B2GP-PLYP-D3(BJ)//ωB97X-D3(BJ) run on the gas-phase dissociative electron attachment e⁻ + FeCl(CO)2 → FeCl(CO)⁻ + CO (remark: not checked against measurements; a ground state's spin is unsure; spin-contaminated) finished: thermochemical threshold energy at 0 K = -0.54 eV
ωB97M-V//ωB97X-D3(BJ) run on gas-phase ion-pair formation e⁻ + InMe(NH2) → In(NH2)⁺ + CH3⁻ + e⁻ (remark: not checked against measurements) finished: thermochemical threshold energy at 0 K = 8.67 eV
PBE0-D3(BJ)//ωB97X-D3(BJ) run on gas-phase dissociative electron attachment e⁻ + Ta(NtBu)(NH2) → Ta(NH2)⁻ + NtBu (remark: not checked against measurements) finished: thermochemical threshold energy at 0 K = 5.51 eV
ωB97M-V//ωB97X-D3(BJ) run on Co⁻ + F channel of DEA to gaseous CoF (remark: not checked against measurements; a ground state's spin is unsure; spin-contaminated) finished: thermochemical threshold energy at 0 K = 3.87 eV
r2SCAN-D4//ωB97X-D3(BJ) run on dissociative (e,2e) reaction of gas-phase IrHF₂ leading to neutral IrF₂ and the H⁺ ion (remark: not checked against measurements) finished: thermochemical threshold energy at 0 K = 16.76 eV
CCSD(T)//ωB97X-D3(BJ) run on gas-phase negative ion formation via e⁻ + B₂(OH)₄ → HOB(OH)B(O)OH⁻ + H, parent molecule: tetrahydroxydiboron (remark: not checked against measurements) finished: thermochemical threshold energy at 0 K = 1.56 eV
r2SCAN-D4//ωB97X-D3(BJ) run on gas-phase ion-pair formation e⁻ + AlMeBr2 → AlBr2⁻ + CH3⁺ + e⁻ (remark: not checked against measurements) finished: thermochemical threshold energy at 0 K = 11.13 eV
ωB97M-V//ωB97X-D3(BJ) run on the gas-phase ion-pair formation e⁻ + SbOCl → SbO⁺ + Cl⁻ + e⁻ (remark: not checked against measurements) finished: thermochemical threshold energy at 0 K = 7.94 eV
B2GP-PLYP-D3(BJ)//ωB97X-D3(BJ) run on dissociative (e,2e) reaction of gas-phase SiCl₂(PH₃) leading to neutral SiCl(PH₃) and the Cl⁺ ion (remark: not checked against measurements) finished: thermochemical threshold energy at 0 K = 16.99 eV
B2GP-PLYP-D3(BJ)//ωB97X-D3(BJ) run on the gas-phase dissociative electron attachment e⁻ + OsO4 → OsO3⁻ + O (remark: not checked against measurements) finished: thermochemical threshold energy at 0 K = 2.62 eV
r2SCAN-D4//ωB97X-D3(BJ) run on dissociative (e,2e) reaction of gas-phase RuH(CO)₃ leading to neutral Ru(CO)₃ and the H⁺ ion (remark: not checked against measurements) finished: thermochemical threshold energy at 0 K = 16.18 eV
r2SCAN-D4//ωB97X-D3(BJ) run on gas-phase electron-impact dissociative ionization e + CH₂FCH₂F → CH₂FCHF⁺ + H + 2e, parent molecule: 1,2-difluoroethane finished: thermochemical threshold energy at 0 K = 12.51 eV